DFT results

We ran r²SCAN+rVV10 on an SnS-type monolayer of SnSe (at -2% strain along the zigzag axis with the other axis held, uniform polarization reversal at fixed lattice, s is the path length over all atoms) (remark: not checked against measurements) and found that its armchair component of the metal polar displacement at path length s = 0.1 Å is 0.29 Å, its armchair component of the metal polar displacement at path length s = 0.19 Å is 0.23 Å, its armchair component of the metal polar displacement at path length s = 0.29 Å is 0.15 Å, its armchair component of the metal polar displacement at path length s = 0.39 Å is 0.06 Å and its armchair component of the metal polar displacement at path length s = 0.53 Å is 0.00 Å.